First-principles data

crystal, space group, functional, magnetic moment [μ_B/atom]
IrRhCo, P3m1, r2SCAN meta-GGA, 0.00
FrRuS2O8, C2/m, r2SCAN meta-GGA, 0.00